Crystal, Symmetry, System, Method, Result
Mg4TeSe2S, Pmn21, temperature: 300, Boltzmann equation in r²SCAN, "Tr(κL)/3 at room temperature from DFT (r2SCAN) and the Boltzmann transport equation 7.68 W/(m K); lowest directional κL at room temperature (r2SCAN, phonon BTE) 7.07 W/(m K); highest-to-lowest directional ratio of lattice thermal conductivity κl at room temperature obtained by solving the BTE with r2SCAN force constants 1.21; mean fractional phonon linewidth ⟨Γ/ω⟩ at room temperature from r²SCAN 0.9 %; wave-like tunneling fraction of the lattice thermal conductivity at room temperature from the Boltzmann transport equation with r2SCAN 1.35 %"
BiIn4Te3, R-3m, -, r²SCAN+rVV10, formation enthalpy -0.30 eV atom⁻¹
Si2TeSe2, Cc, -, r²SCAN+rVV10, bulk modulus K 11 GPa
LaSn2, Cmmm, -, "Ziman's formula (on r²SCAN's electron-phonon coupling, with PBEsol's spin-orbit correction)", "temperature coefficient of the phonon-limited resistivity at room temperature (r2SCAN, with any spin-orbit correction) 0.342 % per K"
Zn2GeSiN4, P21, -, r²SCAN, r2SCAN-calculated ε_inf 5.11
Y4Co3Ga16, P4/mmm, -, r²SCAN, ρ 6.95 g/cc; signed distance to the hull of all other phases (positive above) -10 meV/atom; cohesive energy 3.82 eV atom⁻¹; N(EF) 0.16 per eV per atom
ScHfN2, R-3m, -, r²SCAN, "r2SCAN superconducting gap anisotropy on the Fermi surface 42 %; clean-limit coherence length (r2SCAN) 712 nm; λL (clean limit, r2SCAN) 35 nm; twice the first moment of the Eliashberg function α²F(ω) in r2SCAN 978 meV²; logarithmic average phonon frequency ω_log 37.6 meV"
LaHf3N4, P63/mmc, -, r²SCAN, √⟨v_F²⟩ 6.51 10⁵ m/s; ωp (E ∥ a) 4.75 eV; unscreened plasma frequency along b 4.75 eV; plasma energy along the c direction 5.74 eV
Gd3AlO (001) surface, P4/mbm, -, r²SCAN, specific surface energy 0.99 J/m2
Ti4MoRe5 (110) surface, P4/mmm, -, r²SCAN, work function φ 4.69 eV
Mn3Co3Ga2, R3m, -, r²SCAN, ρ 8.22 g/cc; signed distance to the hull of all other phases (positive above) -4 meV/atom; cohesive energy 3.95 eV atom⁻¹; N(EF) 0.29 per eV per atom
Ni5Os2, C2/c, "(221) surface, no spin", r²SCAN, work function φ 5.17 eV
Mg2HgTe3 (101) surface, Cc, -, r²SCAN, specific surface energy 0.30 J/m2
ZnAl2Se2S2, C2, "temperature: 300, mass of: S, mass: 79.0", "Boltzmann equation in r²SCAN+rVV10, with S's mass set to 79", "relative coherence contribution to the lattice thermal conductivity at room temperature (BTE, r2SCAN, one element's mass changed) 1.00 %; r2SCAN BTE 4ph share of heat-carrying phonon scattering at room temperature with mass substitution on one element 7.0 %; Λ50 at room temperature (phonon BTE, r2SCAN, mass of one element changed) 113.5 nm; a-axis lattice thermal conductivity κ_lat at room temperature with mass substitution on one element (r2SCAN, phonon BTE) 10.04 W/(m K); b-axis lattice thermal conductivity at room temperature (BTE, r2SCAN) with the atomic mass of one element changed 11.73 W/(m K); lattice thermal conductivity along the c axis at room temperature (BTE, r2SCAN, one element's mass modified) 9.65 W/(m K)"
Li2Ba2ThS5, C2/m, -, r²SCAN+rVV10, "a-axis lattice thermal conductivity at room temperature (r2SCAN, phonon BTE) 1.73 W/(m K); component of the lattice thermal conductivity tensor along b at room temperature (DFT-r2SCAN, BTE) 3.60 W/(m K); κL along c at room temperature (r2SCAN-BTE) 1.29 W/(m K); MFP below which phonons contribute 50% of κ_lat at room temperature (r²SCAN, BTE) 27.6 nm; isotopically pure average lattice thermal conductivity at room temperature (r2SCAN, BTE) 2.29 W/(m K); Γ_4ph/Γ_total of heat-carrying phonons at room temperature (r2SCAN, BTE) 10.5 %"
NaBa2ReO6, Fm-3m, -, r²SCAN, bulk modulus K 94 GPa